Simulation summary

PBE0-D3(BJ)//ωB97X-D3(BJ) gives the gas-phase formation of CH3N(CH3)SiH2SiH3 and H2 from SiH3N(CH3)2 and SiH4 by silylation (remark: not checked against measurements) a reaction enthalpy at 298 K of 8.1 kJ/mol. r2SCAN-D4//PBE0-D3(BJ) predicts that the gas-phase reaction Al(Me-amd)I2 → Al(CH3)I2 + CH3NCNCH3 (Me-amd: N,N'-dimethylacetamidinate) (remark: not checked against measurements) has a reaction enthalpy at 298 K of 273.6 kJ/mol. ωB97M-V//ωB97X-D3(BJ) predicts that the gas-phase ligand exchange SiH3N(CH3)2 + AlH(CH3)2 → SiH4 + Al(N(CH3)2)(CH3)2 (remark: not checked against measurements) has a reaction enthalpy at 298 K of -51.7 kJ/mol, a Gibbs energy of reaction at 100 °C and 1 bar of -36.8 kJ/mol, a Gibbs energy of reaction at 200 °C and 1 bar of -32.8 kJ/mol, a Gibbs energy of reaction at 300 °C and 1 bar of -28.7 kJ/mol and a Gibbs energy of reaction at 400 °C and 1 bar of -24.7 kJ/mol. rev-vdW-DF2//PBE0-D3(BJ) predicts that the gas-phase reaction Ni(Me-amd)2 → Ni(CH3NC(CH3)NCH2) + HMe-amd (HMe-amd: N,N'-dimethylacetamidine, Me-amd: N,N'-dimethylacetamidinate) (remark: not checked against measurements; a ground state's spin is unsure) has a reaction enthalpy at 298 K of 245.9 kJ/mol. ωB97M(2)//PBE0-D3(BJ) predicts that the gas-phase reaction Al(N(CH3)2)2(acac) → Al(N(CH3)2)2(CH3) + CH3C(O)CHCO (acac: acetylacetonate) (remark: not checked against measurements) has a reaction enthalpy at 298 K of 327.4 kJ/mol. ωB97M-V//PBE0-D3(BJ) gives the gas-phase reaction Al(NEt2)3 + NH3 → Al(NH2)(NEt2)2 + HNEt2 (remark: not checked against measurements) a reaction enthalpy at 298 K of -4.3 kJ/mol, a Gibbs energy of reaction at 298 K and 1 bar of -21 kJ/mol, a Gibbs energy of reaction at 500 K and 1 bar of -33 kJ/mol and a Gibbs energy of reaction at 700 K and 1 bar of -45 kJ/mol. r2SCAN-D4//ωB97X-D3(BJ) gives the gas-phase reaction between MoO2Br2 and CH4 yielding the addition product Mo(CH3O)(OH)Br2 (remark: not checked against measurements) a reaction enthalpy at 298 K of 146.0 kJ/mol. PBE0-D3(BJ) gives the gas-phase reaction NbBr4 → NbBr3 + Br (remark: not checked against measurements) a reaction enthalpy at 298 K of 340.1 kJ/mol and a reaction entropy at 298 K and 1 bar of 146 J/(mol K). CCSD(T)//ωB97X-D3(BJ) gives the oxidative addition reaction Co(CO)3 + H2 → CoH2(CO)3 in the gas phase (remark: the same calculation in ωB97M-V missed its lab check on transition metals' reaction enthalpies; a large T1 diagnostic; a species has a lower, rearranged form; the path may end in a higher isomer of the product) a reaction enthalpy at 298 K of -8.6 kJ/mol. r2SCAN-D4//ωB97X-D3(BJ) gives the ligand redistribution AlF3(g) + BH3(g) → AlHF2(g) + BH2F(g) (remark: not checked against measurements) a reaction enthalpy at 298 K of 17.1 kJ/mol. PW6B95-D3(BJ)//ωB97X-D3(BJ) gives the homogeneous gas reaction TaF5 + SiH2 → Ta(SiH2F)F4 (bond insertion) (remark: the same calculation in ωB97M-V missed its lab check on transition metals' reaction enthalpies) a reaction enthalpy at 298 K of -179.2 kJ/mol. PW6B95-D3(BJ)//ωB97X-D3(BJ) gives the gas-phase insertion Pt(MeCp)(CH3)3 + SiH2 → Pt(SiH2CH3)(MeCp)(CH3)2 (remark: the same calculation in ωB97M-V missed its lab check on transition metals' reaction enthalpies) a reaction enthalpy at 298 K of -353.6 kJ/mol. CCSD(T)//ωB97X-D3(BJ) predicts that the gas-phase reaction between AlH(CH3)2 and atomic H yielding Al(CH3)2 and H2 by abstraction has a reaction enthalpy at 298 K of -77.1 kJ/mol. r2SCAN-D4//PBE0-D3(BJ) gives the gas-phase reaction Zr(NEt2)4 → Zr(NHEt)(NEt2)3 + C2H4 (remark: not checked against measurements) a reaction enthalpy at 298 K of 75.2 kJ/mol. r2SCAN-D4//PBE0-D3(BJ) gives the gas-phase reaction Ti(OMe)3(OtBu) → Ti(OH)(OMe)3 + Me2C=CH2 (remark: not checked against measurements) a reaction enthalpy at 298 K of 76.8 kJ/mol. PW6B95-D3(BJ)//ωB97X-D3(BJ) gives the ligand redistribution ZnCl2(g) + AlH3(g) → ZnHCl(g) + AlH2Cl(g) (remark: not checked against measurements) a reaction enthalpy at 298 K of -52.2 kJ/mol. r2SCAN-D4//PBE0-D3(BJ) predicts that the gas-phase reaction PEt3 + HF → PEt2F + C2H6 has a reaction enthalpy at 298 K of -66.7 kJ/mol. CCSD(T)//ωB97X-D3(BJ) gives the gas-phase protolysis AlCl3 + N2H4 → Al(NH2NH)Cl2 + HCl a reaction enthalpy at 298 K of 38.6 kJ/mol. ωB97M-V//PBE0-D3(BJ) gives the gas-phase reaction AlMe3 + HF → AlMe2F + CH4 a reaction enthalpy at 298 K of -195.6 kJ/mol, a Gibbs energy of reaction at 298 K and 1 bar of -196 kJ/mol, a Gibbs energy of reaction at 500 K and 1 bar of -197 kJ/mol and a Gibbs energy of reaction at 700 K and 1 bar of -197 kJ/mol. PBE0-D3(BJ)//ωB97X-D3(BJ) predicts that the gas-phase reaction between WCl5 and atomic H yielding WCl4 and HCl by abstraction (remark: the same calculation in ωB97M-V missed its lab check on transition metals' reaction enthalpies; strong spin-orbit coupling is left out) has a reaction enthalpy at 298 K of -165.3 kJ/mol. optB88-vdW//PBE0-D3(BJ) gives the gas-phase reaction Al(CH3CH(CH2)CH3)I2 → Al(CH3CH(CH2)CH3)I + I (remark: not checked against measurements) a reaction enthalpy at 298 K of 319.9 kJ/mol. CCSD(T)//ωB97X-D3(BJ) gives the oxidative addition reaction PtCl2(CO) + CH3OH → PtH(CH3O)Cl2(CO) in the gas phase (remark: the same calculation in ωB97M-V missed its lab check on transition metals' reaction enthalpies) a reaction enthalpy at 298 K of 43.6 kJ/mol. RPBE//PBE0-D3(BJ) predicts that the gas-phase reaction Mo((CH3)3CN)2Cl2 → Mo((CH3)3CN)(NH)Cl2 + CH3C(CH2)CH3 (remark: not checked against measurements) has a reaction enthalpy at 298 K of 51.8 kJ/mol. PW6B95-D3(BJ)//ωB97X-D3(BJ) gives the gas-phase reaction SiCl3(CH2CH2CH3) + Si(O)(OSiH3)3 → SiCl3(CH2CHCH3) + Si(OH)(OSiH3)3 (second reactant: a molecular model of a non-bridging oxygen, which is an Si-O radical; surface modeled: silica) (remark: not checked against measurements) a reaction enthalpy at 298 K of -103.5 kJ/mol.